elementary step CHCCHCCO* + * → CHCCHC* + CO* on Rh(100)
functional: optB88-vdW//rev-vdW-DF2
remark: not checked against measurements
reaction energy at infinite separation of the adsorbed species: -0.73 eV